Calculated properties

## In3PSb2 (P3m1), Hg substituting for In (next to 4 Sb), 1 in 12
PET-OMAD-S (machine-learned potential) results
energy of substitution: 0.65 eV

## InAlN2 (Pmc21), Ge substituting for In, under +0.8% of biaxial strain in the (001) plane (on the ordered crystal's own axes), 1 in 8
DFT-PBE results
energy of substitution: 0.68 eV

## trigonal Cd4S2SeTe (P3m1), point defect Au_Cd (next to 1 S and 3 Se), 1 out of 16
DFT-PBEsol results
energy of substitution: 1.86 eV

## trigonal InGa3Te2S2 (P3m1), point defect As_Te (site 2 of 2), 1 out of 8
MACE-MPA-0 (machine-learned potential) results
remark: doubtful: it includes the strain energy of another functional's geometry
energy of substitution: 0.88 eV

## trigonal In2Ga2SSe3 (P3m1), point defect As_S, 1 out of 4
DFT (LDA) results
remark: doubtful: it includes the strain energy of another functional's geometry
energy of substitution: 1.30 eV

## monoclinic SnGe4SiN8 (C2/m), point defect Sb_Ge (4-fold site), 1 out of 8
revTPSS results
remark: doubtful: it includes the strain energy of another functional's geometry
energy of substitution: 2.03 eV

## rhombohedral ordered SnS0.5Se0.5 (R-3m), point defect Sb_Se, 1 out of 7
DFT (LDA) results
remark: doubtful
energy of substitution: 1.12 eV

## trigonal LaYO3 (P3m1), point defect Pb_Y, 1 out of 6
DFT-PBEsol results
energy of substitution: 7.01 eV